First-principles data

* Sn–N bond breaking by acid (H₃O⁺) hydrolysis at an oxidized tin nitride surface in water (cluster model: Sn(OH)₃-NHSn(OH)₃), 3 further explicit waters, etchant at 1 mol/L, hydrolysis: ωB97M-V/SMD//B3LYP-D4 (remark: this method missed its lab check; includes the metal's uptake of water; the metal may hold too few waters; forms with a further bridge, which can be much lower, were left out) relative Gibbs energy of the pre-reactive complex (25 °C, separated reactants as zero) -109.9 kJ/mol, Gibbs free energy of the product complex relative to the separated reactants at 25 °C -132.2 kJ/mol
* the aqueous cleavage of the Si-C bond of Si(OH)3-CH3 (a cluster model of a low-k organosilicate) by acid hydrolysis with H3O⁺, no further explicit waters, etchant at 1 mol/L, direct path with no adduct: LC-ωPBE-D3(BJ)/SMD//B3LYP-D4 (remark: this method missed its lab check; a structure keeps a stray imaginary mode; with so few waters the separated reactants lie too high, so the etchant seems too reactive) relative Gibbs energy of the pre-reactive complex (25 °C, separated reactants as zero) -8.8 kJ/mol
* cleavage of the Ga–N bond by HCl in water for the GaF₂(H₂O)-NHGa(OH)₂(H₂O) cluster model of GaN, 3 further explicit waters, etchant at 1 mol/L, its parts already together, a path on which the metal first binds the new group: r2SCAN-D4/SMD//B3LYP-D4 (remark: this method missed its lab check; includes the metal's uptake of water; the metal may hold too few waters; forms with a further bridge, which can be much lower, were left out) relative Gibbs energy of the pre-reactive complex (25 °C, separated reactants as zero) -44.2 kJ/mol, Gibbs free energy of the first transition state (Ga-Cl bond formation) relative to the separated reactants at 25 °C -18.6 kJ/mol, ΔG of the intermediate vs. separated reactants (bond intact, new ligand other than H2O on the metal, 25 °C) -46.5 kJ/mol, ΔG‡ of the second TS (Ga–N scission with H transfer, 25 °C) measured from the separated reactants 11.3 kJ/mol, Gibbs free energy of the product complex relative to the separated reactants at 25 °C -65.6 kJ/mol
* aqueous Si-Cl bond hydrolysis in the halogen-etched Si model cluster Si(SiH₃)₃-Cl, 1 further explicit water, in pure water, direct path with no adduct: ωB97M-V/C-PCM//B3LYP-D4 (remark: this method missed its lab check) relative Gibbs energy of the pre-reactive complex (25 °C, separated reactants as zero) 18.8 kJ/mol, Gibbs free energy of the product complex relative to the separated reactants at 25 °C 30.9 kJ/mol
* the aqueous cleavage of the Si-O bond of Si(OH)2-O in the ring Si(OH)2O(SiH2O) (a cluster model of strained SiO2) by HF2⁻ with NH4⁺, 3 further explicit waters, etchant at 1 mol/L, its parts already together, associative path: PBE0-D3(BJ)/SMD//B3LYP-D4 (remark: this method missed its lab check) relative Gibbs energy of the pre-reactive complex (25 °C, separated reactants as zero) 7.1 kJ/mol, first transition-state free energy with respect to infinitely separated reactants (silicon–fluorine bond formation and hydrogen transfer, 25 °C) 27.3 kJ/mol, free energy of the adduct intermediate relative to the isolated reactants at 25 °C -26.4 kJ/mol, ΔG‡ of the second TS (Si–O scission with H transfer, 25 °C) measured from the separated reactants -23.6 kJ/mol, Gibbs free energy of the product complex relative to the separated reactants at 25 °C -101.3 kJ/mol
* the aqueous cleavage of the Si-N bond of Si(OH)3-NH2 (a cluster model of silicon nitride) by HF, no further explicit waters, etchant at 1 mol/L, associative path: PBE0-D3(BJ)/SMD//B3LYP-D4 (remark: this method missed its lab check) relative Gibbs energy of the pre-reactive complex (25 °C, separated reactants as zero) -7.1 kJ/mol, Gibbs free energy of the first transition state (Si-F bond formation) relative to the separated reactants at 25 °C 17.0 kJ/mol, free energy of the adduct intermediate relative to the isolated reactants at 25 °C -72.5 kJ/mol, free energy of the second transition state (Si–N bond breaking) relative to the isolated reactants at 25 °C -50.7 kJ/mol, Gibbs free energy of the product complex relative to the separated reactants at 25 °C -71.8 kJ/mol
* cleavage of the In–N bond by HF in water for the InCl₂(H₂O)-NHIn(OH)₂(H₂O) cluster model of InN, 3 further explicit waters, etchant at 1 mol/L, a path on which the metal first binds the new group: PBE0-D3(BJ)/SMD//B3LYP-D4 (remark: this method missed its lab check; includes the metal's uptake of water; the metal may hold too few waters; forms with a further bridge, which can be much lower, were left out) relative Gibbs energy of the pre-reactive complex (25 °C, separated reactants as zero) -34.5 kJ/mol, Gibbs free energy of the first transition state (In-F bond formation) relative to the separated reactants at 25 °C 1.2 kJ/mol, ΔG of the intermediate vs. separated reactants (bond intact, new ligand other than H2O on the metal, 25 °C) -34.5 kJ/mol, ΔG‡ of the second TS (In–N scission with H transfer, 25 °C) measured from the separated reactants 26.2 kJ/mol, Gibbs free energy of the product complex relative to the separated reactants at 25 °C -51.1 kJ/mol
* reaction SiH(NH₂)₂-SiH₃ + HF in water that cleaves the Si-Si bond (cluster model of Si-rich nitride), 3 further explicit waters, etchant at 1 mol/L, associative path: DLPNO-CCSD(T)/CBS//B3LYP-D4 plus ωB97M-V/SMD solvation (remark: this method missed its lab check) relative Gibbs energy of the pre-reactive complex (25 °C, separated reactants as zero) 10.9 kJ/mol, Gibbs free energy of the first transition state (Si-F bond formation) relative to the separated reactants at 25 °C 15.3 kJ/mol, ΔG(INT1, adduct) at 25 °C relative to separated reactants -42.4 kJ/mol, Gibbs free energy change from the separated reactants to the second intermediate, an adduct, at 25 °C 15.8 kJ/mol, ΔG(TS3, Si–O formation) vs. separated reactants at 25 °C 24.4 kJ/mol, Gibbs energy of the third reaction intermediate (adduct) minus the summed Gibbs energies of the individual reactants at 25 °C -60.6 kJ/mol
* Ge–O bond cleavage in Ge(OH)₃-OSiH₃, a cluster model of oxidized SiGe, via acidic hydrolysis with H₃O⁺ in aqueous solution, 4 further explicit waters, etchant at 1 mol/L, associative path: PBE0-D3(BJ)/SMD//B3LYP-D4 (remark: this method missed its lab check; probably too high, as the hydronium must stay beside the bond) relative Gibbs energy of the pre-reactive complex (25 °C, separated reactants as zero) 18.0 kJ/mol, Gibbs free energy of the first transition state (Ge-O bond formation) relative to the separated reactants at 25 °C 41.5 kJ/mol, ΔG(INT1, adduct) at 25 °C relative to separated reactants 40.1 kJ/mol, G(TS2) − G(separated reactants) for H transfer at 25 °C 49.5 kJ/mol, Gibbs free energy change from the separated reactants to the second intermediate, an adduct, at 25 °C 46.0 kJ/mol, Gibbs energy of the third reaction intermediate (adduct) minus the summed Gibbs energies of the individual reactants at 25 °C 52.0 kJ/mol
* the aqueous cleavage of the Si-N bond of SiF3-N(SiH3)2 (a cluster model of silicon nitride) by water, 1 further explicit water, in pure water, associative path: DLPNO-CCSD(T)/CBS//B3LYP-D4 plus ωB97M-V/SMD solvation (remark: this method missed its lab check) relative Gibbs energy of the pre-reactive complex (25 °C, separated reactants as zero) 28.0 kJ/mol, ΔG(INT1, adduct) at 25 °C relative to separated reactants 30.6 kJ/mol, free energy at 25 °C of the second activated complex (2 hydrogen transfers) relative to the sum of the individual reactant free energies 77.2 kJ/mol, Gibbs free energy change from the separated reactants to the second intermediate, an adduct, at 25 °C 10.4 kJ/mol, relative Gibbs energy of TS3 (Si-N scission, 25 °C, separated reactants = 0) 17.4 kJ/mol, Gibbs free energy of the product complex relative to the separated reactants at 25 °C -3.6 kJ/mol
* SiF₃–CH₃ + F⁻(aq) (Si–C cleavage, low-k OSG cluster model), 6 further explicit waters, etchant at 1 mol/L, associative path: r2SCAN-D4/SMD//B3LYP-D4 (remark: this method missed its lab check) relative Gibbs energy of the pre-reactive complex (25 °C, separated reactants as zero) 16.9 kJ/mol, ΔG(INT1, adduct) at 25 °C relative to separated reactants -6.3 kJ/mol, Gibbs free energy change from the separated reactants to the second intermediate, an adduct, at 25 °C 8.8 kJ/mol, free-energy level of the third transition state relative to the separated reactants, Si-C bond scission with H transfer, 25 °C 101.7 kJ/mol, Gibbs free energy of the product complex relative to the separated reactants at 25 °C -107.4 kJ/mol
* aqueous acid attack by H₃O⁺ on cluster-modeled SiO₂ (SiF₃-OSi(OH)₃) with hydrolytic Si-O bond rupture, 6 further explicit waters, etchant at 1 mol/L, associative path: LC-ωPBE-D3(BJ)/SMD//B3LYP-D4 (remark: this method missed its lab check; probably too high, as the hydronium must stay beside the bond) relative Gibbs energy of the pre-reactive complex (25 °C, separated reactants as zero) 24.9 kJ/mol, ΔG(INT1, adduct) at 25 °C relative to separated reactants 17.7 kJ/mol, G(TS2) − G(separated reactants) for H transfer at 25 °C 43.9 kJ/mol, Gibbs free energy change from the separated reactants to the second intermediate, an adduct, at 25 °C 40.4 kJ/mol, relative Gibbs energy of TS3 (Si-O scission, 25 °C, separated reactants = 0) 46.6 kJ/mol, Gibbs free energy of the product complex relative to the separated reactants at 25 °C 35.2 kJ/mol
* aqueous cleavage of the Ge-Ge bond of GeH3-GeH3 (a cluster model of germanium) by acid hydrolysis with H3O⁺, 3 further explicit waters, etchant at 1 mol/L, direct path with no adduct: PBE0-D3(BJ)/SMD//B3LYP-D4 (remark: this method missed its lab check) relative Gibbs energy of the pre-reactive complex (25 °C, separated reactants as zero) 31.1 kJ/mol, ΔG‡ relative to separated reactants (Ge-O forming, Ge-Ge breaking, 2 H transfers, 25 °C) 187.9 kJ/mol, Gibbs free energy of the product complex relative to the separated reactants at 25 °C 51.0 kJ/mol
* aqueous Si-O scission with HF₂⁻ as the etching species (Si(GeH₃)₃-OH cluster for SiGe), 3 further explicit waters, etchant at 1 mol/L, associative path: r2SCAN-D4/SMD//B3LYP-D4 (remark: this method missed its lab check) relative Gibbs energy of the pre-reactive complex (25 °C, separated reactants as zero) 13.2 kJ/mol, Gibbs energy change at 25 °C on going from the separated reactants to transition state 1 (Si-F formation accompanied by 2 H transfers) 46.5 kJ/mol, free energy of the adduct intermediate relative to the isolated reactants at 25 °C 39.6 kJ/mol, Gibbs free energy of the product complex relative to the separated reactants at 25 °C 9.4 kJ/mol
* aqueous cleavage of the Si-N bond of the silicon oxynitride cluster model Si(OSiH₃)₃-NHSiH₃ by two HF, 3 further explicit waters, etchant at 1 mol/L, its parts already together, associative path: ωB97M-V/C-PCM//B3LYP-D4 (remark: this method missed its lab check) relative Gibbs energy of the pre-reactive complex (25 °C, separated reactants as zero) 38.3 kJ/mol, Gibbs free energy of the first transition state (Si-F bond formation) relative to the separated reactants at 25 °C 52.8 kJ/mol, free energy of the adduct intermediate relative to the isolated reactants at 25 °C 8.5 kJ/mol, free energy of the second transition state (Si–N bond breaking) relative to the isolated reactants at 25 °C 23.6 kJ/mol, Gibbs free energy of the product complex relative to the separated reactants at 25 °C -37.0 kJ/mol
* acidic hydrolysis of Si(SiH₃)₃–Br (a cluster model for Si after halogen-based etching) at its Si–Br bond by H₃O⁺ in water, 6 further explicit waters, etchant at 1 mol/L, associative path: PBE0-D3(BJ)/SMD//B3LYP-D4 (remark: this method missed its lab check; probably too high, as the hydronium must stay beside the bond) relative Gibbs energy of the pre-reactive complex (25 °C, separated reactants as zero) 37.1 kJ/mol, Gibbs energy change at 25 °C on going from the separated reactants to transition state 1 (Si-O formation accompanied by 2 H transfers) 36.0 kJ/mol, free energy of the adduct intermediate relative to the isolated reactants at 25 °C 32.3 kJ/mol, ΔG‡ of the second TS (Si–Br scission with H transfer, 25 °C) measured from the separated reactants 39.9 kJ/mol, Gibbs free energy of the product complex relative to the separated reactants at 25 °C 17.6 kJ/mol